Task: estimate the r2SCAN meta-GGA result for Cs2Ni3S4 (Fmmm).
Answer: calculated direct band gap 1.32 eV

Q: What does HSE06 hybrid DFT give for trigonal AlPbIO6 (P312)?
A: The calculated bandgap energy is 3.4 eV.

Task: estimate the HSE06 hybrid DFT result for trigonal barium manganese tantalate (Ba3MnTa2O9) (P-3m1).
Answer: calculated direct band gap 3.64 eV and calculated energy gap including spin-orbit interaction 3.46 eV

Task: estimate the r2SCAN meta-GGA result for tetragonal Bi2Pd9Ca (P4/mmm).
Answer: N(EF) 0.26 per eV per atom

Task: estimate the r2SCAN meta-GGA result for tetragonal Sn2Cu2Sc (I4/mmm).
Answer: calculated bandgap energy 0.0 eV

Task: estimate the r2SCAN meta-GGA result for NiRh4Pd (P4/mmm).
Answer: N(EF) 1.43 per eV per atom

Q: What does r²SCAN+U give for monoclinic MnZnF4 (Cc)?
A: The average electron effective mass is 0.49 m_e.

Task: estimate the r2SCAN meta-GGA result for orthorhombic VGd3O7 (C222_1).
Answer: largest sphere-integrated spin magnetic moment 6.86 μ_B, avg. spin splitting (VBM − 1 eV to VBM) 0.014 eV, splitting between spin-up and spin-down bands averaged over the bottom 1 eV of empty states 0.003 eV and stabilization energy of the best altermagnetic state over the best competing magnetic state 0.0 meV per magnetic atom

Q: What does r2SCAN meta-GGA give for trigonal Cd2MgO3 (P-3m1)?
A: The effective hole mass parallel to the ab plane is 1.6 m_e and the c-axis hole effective mass is 0.82 m_e.

Q: What does r²SCAN+rVV10 give for cubic Cs3HTe (Pm-3m)?
A: The convex hull distance ΔE_hull is 12 meV per atom, the atomisation energy per atom is 2.33 eV/atom, the calculated density is 4.45 g cm⁻³ and the formation energy with SOC is -0.895 eV/atom.

Q: What does r²SCAN + spin-orbit coupling give for monoclinic MoTe2O7 (P2_1/c)?
A: The valence-band spin splitting is 0.00 meV, the spin-splitting coefficient αVB is 0.00 eV Å, the spin splitting ΔCB is 0.00 meV and the spin-splitting coefficient α for conduction electrons is 0.00 eV Å.

Task: estimate the r2SCAN meta-GGA result for tetragonal RhMgGe (P4/nmm).
Answer: principal EFG component Vzz at the Ge site -5.83 ×10²¹ V/m², ηQ(Ge) 0.00, Ge quadrupolar coupling constant CQ (absolute value) 27.6 MHz and highest Ge NQR frequency 4.60 MHz

Task: estimate the r2SCAN meta-GGA result for orthorhombic GaLa3Si2 (Pnma).
Answer: principal EFG component Vzz at the Ga site -4.07 ×10²¹ V/m², ηQ(Ga) 0.10, Ga quadrupolar coupling constant CQ (absolute value) 16.8 MHz and highest Ga NQR frequency 8.43 MHz

Q: What does r2SCAN meta-GGA give for orthorhombic Zn6ScY5 (Cmmm)?
A: The E_f is -0.4 eV/atom.

Q: What does r2SCAN meta-GGA give for tetragonal FeZr2H5 (P4/ncc)?
A: The resistivity × MFP, worst axis is 28.6 ×10⁻¹⁶ Ω m².

Task: estimate the r2SCAN meta-GGA result for Ti2TaGe6 (C222).
Answer: average partial charge on titanium by Bader partitioning 1.29 e, average partial charge on tantalum by Bader partitioning 0.97 e and average partial charge on germanium by Bader partitioning -0.59 e

Task: estimate the r2SCAN meta-GGA result for cubic ZrY7 (Fm-3m).
Answer: calculated bandgap energy 0.0 eV

Q: What does r2SCAN meta-GGA give for La3Zr7Ir4 (C2/m)?
A: The Re(ε) at 633 nm is -3.0 and the imaginary part of the dielectric constant at a wavelength of 633 nm is 21.

Task: estimate the r2SCAN meta-GGA result for orthorhombic NiPuC2 (Amm2).
Answer: resistivity × MFP, worst axis 84.8 ×10⁻¹⁶ Ω m²

Task: estimate the r2SCAN meta-GGA result for orthorhombic PdSi2 (Cmce).
Answer: resistivity × MFP, worst axis 21.0 ×10⁻¹⁶ Ω m²

Q: What does r2SCAN meta-GGA give for orthorhombic WScSi (Pnma)?
A: The Drude plasma energy ħΩ_p is 3.12 eV, the vF,rms is 3.92 ×10⁵ m/s, the ρ0λ product is 20.5 ×10⁻¹⁶ Ω m², the smallest intraband plasma frequency is 2.47 eV, the maximum plasma energy ħω_p is 3.64 eV and the ρλ product along the best axis is 14.1 ×10⁻¹⁶ Ω m².

Task: estimate the r2SCAN meta-GGA result for tetragonal Fe2Cu2Sr3O5S2 (I4/mmm).
Answer: per-atom electron population of the occupied Cu(3d) states 9.8, copper 3d band centre (filled states only, valence band top at zero) -2.03 eV, per-atom electron population of the occupied Fe(3d) states 5.9, iron 3d band centre (filled states only, valence band top at zero) -4.98 eV, per-atom electron population of the occupied O(2p) states 5.2 and oxygen 2p band centre (filled states only, valence band top at zero) -4.03 eV

Q: What does r²SCAN+rVV10 give for tetragonal CaSrCs2As2 (P-4m2)?
A: The Sr quadrupolar coupling constant CQ (absolute value) is 34.4 MHz, the highest Sr NQR frequency is 5.73 MHz, the principal EFG component Vzz at the Ca site is 2.13 ×10²¹ V/m², the ηQ(Ca) is 0.00, the Ca quadrupolar coupling constant CQ (absolute value) is 2.10 MHz and the highest Ca NQR frequency is 0.450 MHz.

Task: estimate the r2SCAN meta-GGA result for beta-ditantalum hydride.
Answer: stiffness matrix element C11 270 GPa, stiffness matrix element C12 167 GPa, stiffness matrix element C13 155 GPa, stiffness matrix element C22 331 GPa, stiffness matrix element C23 177 GPa and stiffness matrix element C33 345 GPa

Q: What does r2SCAN meta-GGA give for monoclinic Pt2CaSb2 (P2_1/m)?
A: The average Bader volume of Ca is 14.8 Å3, the average Bader volume of Pt is 25.8 Å3 and the average Bader volume of Sb is 23.6 Å3.

Q: What does r²SCAN+rVV10 give for triclinic C13H16F3NO (P-1)?
A: The per-atom electron population of the occupied N(2p) states is 3.8, the nitrogen 2p band centre (filled states only, valence band top at zero) is -5.31 eV, the per-atom electron population of the occupied F(2p) states is 5.2 and the fluorine 2p band centre (filled states only, valence band top at zero) is -5.70 eV.

Task: estimate the r²SCAN+U+rVV10 result for monoclinic HgCuTlCl5 (C2/c).
Answer: E_f -0.8 eV/atom

Task: estimate the r2SCAN meta-GGA result for tetragonal PdRhBaSi2 (I-4m2).
Answer: R at λ = 450 nm 40 %, R at λ = 550 nm 42 %, R at λ = 633 nm 57 % and R at λ = 650 nm 59 %

Q: What does r²SCAN+rVV10 give for tetragonal Cu2AsTe4 (P-42m)?
A: The resistivity × MFP, worst axis is 28.7 ×10⁻¹⁶ Ω m².

Task: estimate the r²SCAN+rVV10 result for triclinic C9H9N3O4 (P-1).
Answer: per-atom electron population of the occupied N(2p) states 3.2 and nitrogen 2p band centre (filled states only, valence band top at zero) -3.22 eV

Task: estimate the r²SCAN+rVV10 result for monoclinic Ge3Cl5F (Cm).
Answer: energy offset between the first and second valence bands 0.05 eV

Task: estimate the r²SCAN + spin-orbit coupling result for tetragonal Tl2IBr (P4/mmm).
Answer: r2SCAN gap with SOC 1.67 eV